Relaxed structures from a DFT study of Ga on Si's site near the interface of SiO2 on the polar faces of GaN

They can include metastable forms and reference structures, such as a clean host or a free molecule. Learned potentials proposed many of the starting structures, and made any amorphous part.

A periodic cell (Ga80H6N75O73Si32, charge -1), relaxed in r2SCAN:
266
Lattice="11.4786 0 0 -0.4415 11.4701 0 0.483 -0.349 25.1699" pbc="T T T"
N 2.33 8.844 0.43
N 8.471 7.156 0.638
N 4.651 11.112 0.573
N 9.39 4.146 0.722
N 3.232 5.723 0.724
N 0.12 6.473 0.721
N 5.425 7.988 0.712
N 1.918 0.45 0.844
N 6.264 4.864 0.766
N 10.715 9.544 0.822
N 10.322 1.138 0.89
N 7.206 1.901 0.906
N 1.016 3.45 0.86
N 4.123 2.714 0.974
N 7.652 10.325 1.138
Ga 4.107 9.349 1.205
Ga 3.755 0.864 1.333
Ga 8.028 5.392 1.321
Ga 1.887 7.056 1.254
Ga 10.259 7.726 1.294
Ga 1.032 10.079 1.305
Ga 6.779 0.088 1.448
Ga 8.991 2.385 1.439
Ga 2.768 3.984 1.44
Ga 11.131 4.726 1.362
Ga 5.008 6.19 1.387
Ga 7.202 8.559 1.377
Ga 9.388 10.837 1.446
Ga 0.568 1.673 1.492
Ga 5.894 3.166 1.537
N 4.1 9.313 3.223
N 3.679 0.88 3.327
N 11.151 4.713 3.329
N 8.066 5.462 3.301
N 4.983 6.239 3.33
N 1.902 7.036 3.251
N 10.259 7.762 3.279
N 1.031 10.058 3.276
N 6.721 0.147 3.421
N 0.586 1.668 3.418
N 8.959 2.415 3.398
N 2.768 3.965 3.377
N 7.179 8.476 3.358
N 9.453 10.837 3.429
N 5.87 3.186 3.453
Ga 0.126 6.511 3.912
Ga 5.409 8.034 3.944
Ga 2.356 8.808 3.921
Ga 10.748 9.536 3.95
Ga 7.641 10.303 3.891
Ga 1.914 0.365 3.954
Ga 10.295 1.143 4.026
Ga 7.193 1.9 4.037
Ga 4.086 2.665 4.001
Ga 1.001 3.46 3.994
Ga 9.385 4.213 3.976
Ga 6.314 4.987 3.998
Ga 3.215 5.759 3.95
Ga 8.51 7.236 3.964
Ga 4.536 11.073 3.982
N 1.894 0.373 5.92
N 0.997 3.451 5.934
N 9.375 4.231 5.933
N 6.301 4.994 5.95
N 3.227 5.752 5.904
N 0.13 6.508 5.891
N 8.511 7.258 5.933
N 5.414 8.038 5.923
N 2.349 8.818 5.896
N 10.752 9.544 5.915
N 7.636 10.314 5.911
N 10.287 1.157 5.984
N 7.176 1.917 5.977
N 4.076 2.684 5.961
N 4.535 11.079 5.951
Ga 11.15 4.72 6.538
Ga 1.907 7.03 6.505
Ga 10.274 7.78 6.542
Ga 9.406 10.806 6.531
Ga 6.762 0.113 6.556
Ga 3.647 0.885 6.561
Ga 0.593 1.661 6.566
Ga 8.943 2.442 6.552
Ga 5.855 3.209 6.569
Ga 2.748 3.984 6.557
Ga 8.054 5.495 6.605
Ga 4.98 6.262 6.583
Ga 7.189 8.546 6.556
Ga 4.106 9.3 6.583
Ga 1.016 10.072 6.572
N 1.928 7.038 8.438
N 6.762 0.13 8.53
N 3.639 0.897 8.518
N 0.604 1.663 8.531
N 8.92 2.449 8.485
N 5.838 3.223 8.521
N 2.713 4.004 8.505
N 11.138 4.707 8.489
N 10.262 7.79 8.502
N 7.193 8.551 8.538
N 9.43 10.804 8.497
N 8.028 5.498 8.576
N 4.984 6.264 8.553
N 4.123 9.308 8.564
N 1.015 10.086 8.558
Ga 10.265 1.163 9.017
Ga 0.158 6.514 9.003
Ga 7.159 1.939 9.133
Ga 4.043 2.723 9.07
Ga 9.37 4.215 9.144
Ga 2.33 8.788 9.143
Ga 4.544 11.127 9.124
Ga 1.903 0.392 9.227
Ga 0.973 3.454 9.193
Ga 3.209 5.766 9.184
Ga 8.506 7.279 9.196
Ga 5.46 8.021 9.208
Ga 10.741 9.54 9.2
Ga 7.67 10.333 9.165
Ga 6.258 4.978 9.252
N 10.227 1.186 10.899
N 0.221 6.523 10.87
N 3.977 2.759 10.956
N 7.117 1.956 11.089
N 9.35 4.21 11.091
N 3.217 5.765 11.111
N 2.367 8.796 11.095
N 7.735 10.366 11.121
N 4.529 11.151 11.115
N 0.893 3.434 11.228
N 8.501 7.271 11.177
N 5.48 8.05 11.238
N 10.783 9.491 11.249
N 1.92 0.41 11.284
N 6.203 4.957 11.277
Ga 4.122 9.34 11.479
Ga 11.098 4.853 11.616
Ga 6.794 0.157 11.702
Ga 3.738 1.044 11.741
Ga 0.427 1.576 11.713
Ga 8.913 2.415 11.67
Ga 5.709 3.117 11.731
Ga 10.341 7.603 11.666
Ga 9.532 10.91 11.679
Ga 2.713 3.999 11.804
Ga 8.007 5.456 11.778
Ga 1.886 7 11.791
Ga 7.267 8.618 11.89
Ga 1.089 10.039 11.899
Ga 4.897 6.275 11.972
O 10.609 6.102 13.055
O 10.963 0.347 13.196
O 4.857 2.03 13.212
H 2.744 3.947 13.33
H 1.673 6.938 13.3
O 6.657 -0.159 13.448
O 8.921 1.991 13.435
O 8.165 5.349 13.576
O 1.466 9.803 13.645
O 7.415 8.937 13.689
O 4.728 6.444 13.796
Si 9.597 5.616 14.243
Si 9.818 0.939 14.257
Si 7.087 10.359 14.405
Si 4.948 2.433 14.806
O 6.025 3.673 14.814
O 8.511 11.121 14.75
O 10.172 4.257 14.876
Si 2.364 9.552 14.939
O 3.583 10.641 14.914
O 3.049 8.089 14.985
Si 3.864 6.701 15.138
O 2.794 5.478 15.35
O 9.623 6.82 15.326
O 3.51 2.91 15.368
O 10.552 1.699 15.482
O 5.449 1.214 15.734
O 0.982 3.484 15.652
O 6.118 10.249 15.716
Si 10.888 3.235 15.897
Si 2.479 4.013 15.957
O 7.312 5.92 16.004
Si 4.75 11.09 15.956
Si 6.739 4.384 16.093
O 1.497 9.776 16.269
O 4.724 6.823 16.543
Si 8.495 6.961 16.467
O 7.908 3.397 16.596
O 8.181 8.539 16.704
O 10.481 9.864 16.963
O 5.58 4.465 17.23
O 10.337 3.465 17.419
O 2.548 4.086 17.55
Si 0.521 9.639 17.521
O 4.216 10.81 17.459
Si 9.002 9.64 17.573
O 8.094 10.97 17.68
Si 5.216 5.94 17.831
O 9.063 6.489 17.903
Si 8.796 3.304 17.956
O 0.665 8.174 18.197
O 6.533 6.457 18.641
O 0.9 10.819 18.582
O 8.568 1.887 18.659
Si 7.978 0.422 18.901
O 4.034 5.775 18.909
Si 4.86 -0.123 18.976
O 8.272 4.383 19.043
Si 2.704 4.848 18.953
O 6.393 0.381 19.056
Si 8.048 5.999 19.089
O 9.294 9.232 19.145
O 3.944 1.198 19.2
O 1.446 5.821 19.25
Si 1.089 7.382 19.564
O 2.875 3.647 20.008
O 4.075 10.144 20.023
Si 1.214 -0.162 20.128
O 2.456 8.071 20.105
O 8.583 -0.151 20.29
Si 3.149 2.089 20.312
O 1.68 1.367 20.385
Si 9.342 10.268 20.393
O 8.395 6.608 20.509
O 11.386 7.488 20.635
O 10.704 11.099 20.551
Si 2.948 9.372 20.926
O 1.697 10.393 21.069
Ga 9.773 7.358 21.353
O 4.085 2.122 21.624
O 9.084 9.292 21.694
O 5.439 -0.022 22.402
O 3.304 8.883 22.441
Si 4.912 1.425 22.823
O 9.833 6.714 23.055
Si 8.779 9.967 23.264
O 5.854 8.905 23.394
O 7.621 11.037 23.427
O 4.93 4.405 23.544
O 1.166 7.647 23.511
O 6.13 2.199 23.576
O 9.789 2.165 23.636
O 8.4 4.355 23.639
O 11.14 4.473 23.581
O 2.344 5.083 23.557
O 10.2 10.601 23.608
O 7.082 6.549 23.718
O 1.164 1.203 23.758
O 4.367 6.87 23.792
Si 2.34 8.694 23.763
O 1.733 10.207 23.843
Ga 5.854 10.653 23.775
O 3.734 1.057 23.936
Ga 0.736 5.901 23.916
Ga 6.638 3.978 23.988
Ga 10.894 0.845 24.109
Si 9.822 3.708 24.065
Si 3.802 5.367 24.095
Si 8.634 7.005 24.078
Si 5.816 7.524 24.115
O 8.506 8.611 24.058
Si 2.359 0.282 24.255
H 1.5 3.051 25.005
H 11.138 9.288 24.972
H 7.662 1.54 25.051
H 4.676 2.401 25.129

A periodic cell (Ga80H6N75O73Si32, net moment 1 μB), relaxed in r2SCAN:
266
Lattice="11.4786 0 0 -0.4415 11.4701 0 0.483 -0.349 25.1699" pbc="T T T"
N 2.315 8.862 0.413
N 8.454 7.236 0.632
N 4.598 11.136 0.603
N 9.377 4.203 0.723
N 3.237 5.748 0.728
N 0.107 6.49 0.696
N 5.414 8.042 0.698
N 1.885 0.467 0.845
N 6.277 4.964 0.792
N 10.316 1.2 0.932
N 7.198 1.958 0.888
N 4.113 2.74 0.926
N 1.015 3.478 0.856
N 10.714 9.569 0.852
N 7.718 10.38 0.875
Ga 1.866 7.075 1.243
Ga 4.065 9.37 1.224
Ga 3.715 0.903 1.347
Ga 10.268 7.746 1.296
Ga 1.034 10.091 1.325
Ga 6.763 0.146 1.399
Ga 2.764 4.008 1.444
Ga 11.132 4.755 1.366
Ga 8.053 5.462 1.359
Ga 4.988 6.256 1.423
Ga 7.195 8.584 1.38
Ga 0.565 1.717 1.513
Ga 8.982 2.449 1.458
Ga 5.882 3.226 1.488
Ga 9.459 10.9 1.515
N 1.898 7.061 3.238
N 4.093 9.336 3.221
N 3.681 0.911 3.321
N 11.152 4.737 3.327
N 8.068 5.51 3.312
N 4.987 6.281 3.343
N 10.259 7.789 3.276
N 7.187 8.559 3.32
N 1.028 10.084 3.285
N 6.752 0.146 3.352
N 0.588 1.691 3.429
N 8.955 2.454 3.405
N 5.869 3.217 3.41
N 2.772 3.992 3.37
N 9.422 10.859 3.437
Ga 0.127 6.534 3.921
Ga 2.35 8.827 3.935
Ga 1.917 0.391 3.973
Ga 10.293 1.183 4.04
Ga 7.188 1.927 4.016
Ga 4.092 2.697 4.003
Ga 1.004 3.488 4.007
Ga 9.39 4.25 3.994
Ga 6.314 5.011 4.003
Ga 3.21 5.788 3.959
Ga 8.513 7.285 3.972
Ga 5.412 8.076 3.955
Ga 10.749 9.556 3.966
Ga 7.637 10.341 3.994
Ga 4.544 11.1 3.965
N 1.901 0.391 5.923
N 7.175 1.931 5.95
N 1.003 3.472 5.935
N 9.379 4.254 5.936
N 6.307 5.012 5.942
N 3.231 5.773 5.9
N 0.133 6.53 5.889
N 8.509 7.29 5.925
N 5.427 8.063 5.914
N 2.354 8.837 5.895
N 10.754 9.568 5.914
N 7.638 10.339 5.942
N 4.548 11.102 5.925
N 10.291 1.175 5.982
N 4.084 2.705 5.951
Ga 1.911 7.048 6.517
Ga 6.757 0.143 6.58
Ga 3.656 0.905 6.564
Ga 0.601 1.682 6.579
Ga 8.942 2.461 6.555
Ga 5.861 3.227 6.573
Ga 2.755 4.003 6.566
Ga 11.156 4.74 6.552
Ga 8.058 5.518 6.611
Ga 4.985 6.282 6.587
Ga 10.279 7.8 6.554
Ga 7.191 8.561 6.59
Ga 4.113 9.325 6.584
Ga 1.022 10.091 6.587
Ga 9.42 10.83 6.562
N 1.935 7.05 8.44
N 6.769 0.144 8.532
N 3.649 0.907 8.511
N 0.614 1.675 8.532
N 8.926 2.459 8.479
N 5.849 3.233 8.514
N 2.723 4.015 8.503
N 11.147 4.719 8.491
N 4.995 6.278 8.546
N 10.27 7.801 8.501
N 7.202 8.563 8.548
N 4.133 9.322 8.55
N 9.441 10.816 8.506
N 8.038 5.511 8.57
N 1.023 10.097 8.56
Ga 10.275 1.179 9.03
Ga 0.167 6.526 9.017
Ga 7.169 1.951 9.146
Ga 4.054 2.733 9.075
Ga 4.55 11.136 9.137
Ga 1.915 0.403 9.24
Ga 0.982 3.465 9.205
Ga 9.379 4.224 9.151
Ga 3.22 5.777 9.188
Ga 8.519 7.289 9.211
Ga 5.464 8.034 9.22
Ga 2.344 8.799 9.15
Ga 10.753 9.546 9.22
Ga 7.679 10.347 9.181
Ga 6.269 4.99 9.256
N 10.24 1.189 10.904
N 0.232 6.527 10.879
N 3.991 2.763 10.954
N 7.131 1.958 11.091
N 9.364 4.21 11.09
N 3.232 5.769 11.105
N 2.384 8.799 11.091
N 7.747 10.37 11.124
N 4.541 11.154 11.111
N 0.905 3.436 11.228
N 8.516 7.272 11.179
N 5.49 8.056 11.234
N 10.795 9.489 11.25
N 1.935 0.412 11.291
N 6.221 4.959 11.265
Ga 4.135 9.347 11.499
Ga 11.111 4.854 11.63
Ga 6.805 0.161 11.717
Ga 0.439 1.575 11.722
Ga 8.927 2.417 11.683
Ga 5.725 3.12 11.733
Ga 10.354 7.599 11.69
Ga 9.542 10.91 11.69
Ga 3.757 1.05 11.754
Ga 2.727 4.004 11.803
Ga 8.022 5.458 11.785
Ga 1.903 7.003 11.798
Ga 7.279 8.617 11.893
Ga 1.1 10.035 11.909
Ga 4.916 6.273 11.968
O 10.625 6.084 13.067
O 10.963 0.318 13.191
O 4.895 2 13.189
H 2.76 3.946 13.324
H 1.698 6.925 13.306
O 8.918 1.956 13.434
O 6.198 11.258 13.444
O 8.185 5.341 13.574
O 1.489 9.74 13.637
O 7.438 8.912 13.684
O 4.785 6.406 13.785
Si 9.82 0.909 14.262
Si 9.613 5.587 14.261
Si 7.084 10.323 14.41
Si 4.976 2.387 14.793
O 6.069 3.607 14.828
O 8.499 11.101 14.751
O 10.172 4.211 14.876
Si 2.375 9.486 14.944
O 3.561 10.612 14.935
O 3.121 8.052 14.977
Si 3.927 6.657 15.135
O 3.517 2.864 15.291
O 2.836 5.446 15.317
O 9.665 6.775 15.354
O 10.589 1.664 15.463
O 5.452 1.165 15.726
O 0.998 3.478 15.652
O 6.103 10.193 15.706
Si 10.906 3.198 15.899
Si 2.514 3.977 15.91
O 7.416 5.773 16.047
Si 4.746 11.046 15.96
Si 6.8 4.256 16.135
O 1.475 9.646 16.256
O 4.805 6.742 16.529
Si 8.546 6.875 16.515
O 7.92 3.208 16.631
O 8.162 8.442 16.707
O 10.43 9.829 16.875
O 5.635 4.38 17.258
O 10.358 3.382 17.424
O 2.672 4.018 17.494
Si 0.448 9.589 17.477
Si 8.971 9.582 17.548
O 4.225 10.782 17.471
O 8.024 10.89 17.68
Si 5.301 5.873 17.831
O 9.133 6.419 17.947
Si 8.829 3.163 17.988
O 0.555 8.164 18.234
O 0.846 10.793 18.5
O 8.651 1.76 18.742
O 6.611 6.381 18.654
Si 2.758 4.843 18.865
O 4.108 5.734 18.904
Si 4.851 -0.106 18.97
Si 7.976 0.314 18.954
O 8.294 4.275 19.029
O 6.377 0.402 19.083
O 1.514 5.834 19.053
Si 8.121 5.896 19.124
O 9.325 9.169 19.08
O 3.916 1.214 19.159
Si 1.077 7.324 19.529
Si 1.099 -0.164 20.025
O 2.82 3.664 19.959
O 2.418 8.087 20.082
O 4.029 10.196 20.052
O 1.542 1.386 20.198
Si 3.002 2.088 20.175
O 8.055 11.101 20.325
Si 9.335 10.111 20.423
O 10.608 11.127 20.464
O 8.476 6.421 20.573
O 11.47 7.178 20.677
Si 2.86 9.411 20.881
O 1.615 10.444 21.01
Ga 9.82 7.362 21.336
O 3.782 2.071 21.597
O 9.338 9.092 21.627
O 5.496 0.097 22.332
O 3.223 8.979 22.434
Si 4.683 1.414 22.704
O 9.879 6.747 23.134
O 5.881 2.32 23.391
O 5.688 8.946 23.393
O 1.172 7.606 23.492
O 4.963 4.348 23.595
O 8.451 4.409 23.582
O 11.178 4.408 23.573
O 2.34 5.031 23.583
O 1.096 1.19 23.739
O 9.712 2.171 23.692
O 7.034 6.505 23.73
O 4.392 6.805 23.749
Si 2.272 8.711 23.74
O 7.799 -0.258 23.817
Ga 5.618 10.683 23.812
O 3.675 0.923 23.9
Ga 0.703 5.886 23.87
O 8.215 8.601 23.925
O 1.562 10.176 23.873
O 9.928 10.608 23.899
Ga 6.725 4.489 24.016
Ga 10.84 0.865 24.126
Si 9.828 3.722 24.068
Si 3.785 5.339 24.113
Si 8.635 7.059 24.056
Si 5.777 7.565 24.105
Si 2.258 0.244 24.261
Si 8.447 10.147 24.265
H 7.716 1.578 25.034
H 1.49 3.088 25.001
H 11.133 9.332 25.005
H 4.66 2.429 25.081

A periodic cell (Ga80H6N75O73Si32, net moment 1 μB), relaxed in r2SCAN:
266
Lattice="11.4786 0 0 -0.4415 11.4701 0 0.483 -0.349 25.1699" pbc="T T T"
N 2.338 8.846 0.426
N 4.652 11.106 0.562
N 9.4 4.151 0.701
N 6.272 4.867 0.749
N 3.241 5.726 0.708
N 0.13 6.474 0.709
N 8.479 7.154 0.652
N 5.43 7.994 0.704
N 1.923 0.451 0.833
N 1.023 3.455 0.844
N 10.726 9.537 0.805
N 10.332 1.146 0.865
N 7.215 1.903 0.883
N 4.127 2.715 0.954
N 7.664 10.304 1.15
Ga 1.896 7.054 1.249
Ga 4.102 9.344 1.208
Ga 3.751 0.871 1.325
Ga 8.035 5.379 1.315
Ga 10.277 7.718 1.298
Ga 1.048 10.079 1.298
Ga 6.74 0.127 1.431
Ga 9.002 2.395 1.422
Ga 2.775 3.988 1.428
Ga 11.139 4.73 1.354
Ga 5.009 6.182 1.377
Ga 7.19 8.476 1.401
Ga 9.466 10.855 1.437
Ga 0.582 1.682 1.481
Ga 5.895 3.173 1.521
N 1.908 7.036 3.241
N 4.104 9.312 3.216
N 3.692 0.877 3.314
N 11.156 4.713 3.317
N 8.069 5.465 3.291
N 4.994 6.241 3.319
N 10.264 7.762 3.273
N 7.189 8.501 3.348
N 1.029 10.06 3.266
N 6.751 0.121 3.381
N 0.588 1.663 3.403
N 8.964 2.416 3.378
N 5.878 3.178 3.435
N 2.775 3.965 3.362
N 9.428 10.829 3.393
Ga 3.22 5.757 3.947
Ga 0.135 6.508 3.913
Ga 5.406 8.032 3.948
Ga 2.355 8.806 3.921
Ga 10.752 9.533 3.947
Ga 1.921 0.366 3.951
Ga 10.297 1.148 4.016
Ga 7.204 1.9 4.024
Ga 4.091 2.666 3.997
Ga 1.006 3.46 3.989
Ga 9.392 4.215 3.972
Ga 6.319 4.982 3.996
Ga 8.521 7.233 3.966
Ga 7.647 10.3 3.977
Ga 4.542 11.068 3.974
N 1.898 0.372 5.91
N 4.08 2.683 5.949
N 1 3.45 5.923
N 9.377 4.229 5.923
N 6.305 4.991 5.94
N 3.231 5.752 5.895
N 0.132 6.509 5.884
N 8.511 7.26 5.924
N 5.42 8.038 5.914
N 2.352 8.819 5.888
N 10.75 9.549 5.901
N 7.64 10.314 5.934
N 4.546 11.08 5.934
N 10.289 1.15 5.966
N 7.179 1.909 5.957
Ga 8.946 2.44 6.549
Ga 11.153 4.719 6.538
Ga 1.911 7.029 6.506
Ga 10.277 7.781 6.543
Ga 6.758 0.119 6.574
Ga 3.651 0.885 6.559
Ga 0.597 1.662 6.564
Ga 5.858 3.207 6.566
Ga 2.751 3.983 6.556
Ga 8.057 5.492 6.605
Ga 4.983 6.259 6.584
Ga 7.189 8.536 6.576
Ga 4.11 9.301 6.582
Ga 1.019 10.073 6.572
Ga 9.418 10.809 6.552
N 1.929 7.039 8.434
N 6.762 0.131 8.532
N 3.64 0.895 8.509
N 0.604 1.663 8.523
N 8.92 2.447 8.477
N 5.841 3.222 8.512
N 2.714 4.003 8.498
N 11.139 4.707 8.483
N 4.986 6.265 8.547
N 10.263 7.792 8.496
N 7.194 8.55 8.541
N 9.433 10.805 8.501
N 8.029 5.498 8.57
N 4.125 9.309 8.554
N 1.015 10.086 8.552
Ga 10.268 1.167 9.024
Ga 0.159 6.514 9.005
Ga 7.16 1.941 9.14
Ga 4.045 2.722 9.069
Ga 9.372 4.214 9.145
Ga 2.333 8.788 9.145
Ga 4.542 11.126 9.132
Ga 1.904 0.393 9.23
Ga 0.974 3.454 9.196
Ga 3.21 5.765 9.185
Ga 8.509 7.278 9.202
Ga 5.458 8.021 9.216
Ga 10.745 9.538 9.209
Ga 7.672 10.334 9.175
Ga 6.259 4.978 9.254
N 10.226 1.188 10.901
N 0.218 6.524 10.87
N 3.977 2.759 10.952
N 7.115 1.957 11.089
N 9.349 4.211 11.089
N 3.216 5.766 11.107
N 2.368 8.798 11.093
N 7.735 10.367 11.123
N 4.528 11.151 11.114
N 0.891 3.435 11.225
N 8.5 7.272 11.175
N 5.479 8.052 11.236
N 10.783 9.491 11.248
N 1.919 0.411 11.281
N 6.201 4.958 11.273
Ga 4.122 9.342 11.49
Ga 11.097 4.855 11.621
Ga 6.793 0.158 11.709
Ga 3.738 1.046 11.748
Ga 0.425 1.576 11.72
Ga 8.912 2.417 11.675
Ga 5.707 3.117 11.735
Ga 10.34 7.602 11.675
Ga 9.532 10.912 11.686
Ga 2.712 4 11.803
Ga 8.005 5.457 11.779
Ga 1.885 7.001 11.791
Ga 7.266 8.617 11.895
Ga 1.088 10.039 11.903
Ga 4.894 6.276 11.975
O 10.602 6.107 13.057
O 10.958 0.348 13.197
O 4.85 2.027 13.209
H 2.747 3.945 13.328
H 1.671 6.94 13.299
O 6.646 -0.173 13.448
O 8.908 1.982 13.435
O 8.159 5.356 13.576
O 1.459 9.801 13.646
O 7.415 8.931 13.691
O 4.719 6.454 13.794
Si 9.59 5.617 14.247
Si 9.809 0.935 14.261
Si 7.081 10.352 14.409
Si 4.939 2.43 14.807
O 6.014 3.67 14.812
O 8.504 11.116 14.751
O 10.165 4.253 14.865
Si 2.35 9.548 14.947
O 3.572 10.634 14.92
O 3.03 8.084 14.994
Si 3.853 6.699 15.14
O 2.788 5.47 15.342
O 9.616 6.814 15.337
O 3.5 2.904 15.367
O 10.541 1.698 15.484
O 0.973 3.48 15.645
O 5.443 1.208 15.73
O 6.111 10.243 15.719
Si 10.879 3.235 15.893
Si 2.469 4.008 15.954
O 7.307 5.91 16.012
Si 4.743 11.085 15.956
Si 6.727 4.376 16.096
O 1.475 9.777 16.273
O 4.714 6.817 16.544
Si 8.486 6.952 16.477
O 7.895 3.386 16.597
O 8.165 8.528 16.721
O 10.461 9.849 16.996
O 5.567 4.457 17.231
O 10.327 3.47 17.414
O 2.53 4.086 17.548
Si 0.509 9.637 17.532
O 4.211 10.812 17.462
Si 8.981 9.623 17.599
O 8.075 10.955 17.706
Si 5.201 5.932 17.832
O 9.052 6.485 17.918
Si 8.787 3.297 17.953
O 0.667 8.176 18.215
O 6.517 6.447 18.648
O 0.883 10.818 18.595
O 8.569 1.88 18.659
Si 7.964 0.425 18.912
O 4.019 5.769 18.91
Si 4.85 -0.12 18.977
O 8.259 4.372 19.044
Si 2.688 4.844 18.952
O 6.379 0.392 19.07
Si 8.029 5.984 19.092
O 3.923 1.192 19.21
O 9.261 9.217 19.181
O 1.433 5.818 19.263
Si 1.086 7.378 19.575
O 2.852 3.641 20.008
O 4.068 10.142 20.023
Si 1.198 -0.171 20.14
O 2.451 8.058 20.136
O 8.568 -0.137 20.312
Si 3.125 2.085 20.313
O 1.658 1.359 20.404
Si 9.314 10.269 20.413
O 8.372 6.584 20.523
O 10.692 11.072 20.581
O 11.381 7.492 20.651
Si 2.946 9.374 20.926
O 1.691 10.389 21.079
Ga 9.76 7.337 21.329
O 4.063 2.127 21.63
O 9.019 9.309 21.731
O 5.489 0.001 22.357
O 3.321 8.914 22.453
Si 4.919 1.428 22.799
O 9.831 6.787 23.066
Si 8.78 9.992 23.28
O 5.892 8.92 23.38
O 4.952 4.433 23.518
O 2.358 5.083 23.547
O 1.179 7.647 23.504
O 6.123 2.205 23.575
O 9.801 2.182 23.614
O 8.401 4.367 23.62
O 11.131 4.507 23.552
O 10.204 10.627 23.602
O 7.628 11.05 23.589
O 1.192 1.222 23.747
O 7.11 6.596 23.714
O 4.376 6.888 23.787
Si 2.344 8.7 23.755
Ga 5.827 10.665 23.758
O 3.767 1.004 23.924
Ga 0.753 5.905 23.901
O 1.705 10.2 23.852
Si 9.825 3.726 24.04
Ga 6.647 3.978 23.965
Ga 10.919 0.875 24.074
Si 3.815 5.378 24.077
Si 8.646 7.053 24.098
Si 5.824 7.539 24.101
Si 2.369 0.275 24.242
O 8.537 8.678 24.178
H 7.669 1.542 25.027
H 1.51 3.055 24.99
H 11.163 9.272 24.954
H 4.684 2.399 25.109
